Computed values

r2SCAN gives a neutral missing oxygen atom (V_O) (5-fold site) in HfBa6O8 (space group Fm-3m, cubic) (supercell of 30 atoms) a max. displacement of host atoms of 0.203 Å.
rev-vdW-DF2 predicts that the (110) surface of TiNb2CN2 (space group I4/mmm) (8.7 Å film) has a calculated VBM–CBM gap of 0.00 eV.
r2SCAN gives NiSn2F6 (space group P-3, trigonal) an effective mass of electrons of 2.21 m_e.
PBEsol+DMFT gives RhRuZrMg (space group F-43m, cubic) a largest local d moment surviving at long times in the paramagnet of 0.052 μ_B and a max. instantaneous d moment of 1.394 μ_B.